Computed values

Formula; Symmetry; Case; Theory; Result; experiment
intermetallic HfAg₅Sn₂; Pmm2; -; LAK; electronic DOS in a window of about ±0.2 eV centered on the Fermi energy 0.376 states/eV per atom; -
Ni; Fm-3m; -; WC; "electronic DOS in a window of about ±0.2 eV centered on the Fermi energy 1.605 states/eV per atom; mean Fermi speed 2.924 10⁵ m/s; DOS spin polarization near E_F -78.42 %; maximum local spin moment 0.666 μ_B"; ordered moment = 0.6 μB (fcc, for Ni, 0 K, neutron diffraction)
Ba2NbPbO6; P4/mmm; at 2.5 GPa; DFT (PBEsol); electronic DOS in a window of about ±0.2 eV centered on the Fermi energy 0.083 states/eV per atom; -
InGaNAs; P3m1; -; DFT (PBE); electronic DOS in a window of about ±0.2 eV centered on the Fermi energy 0.114 states/eV per atom; -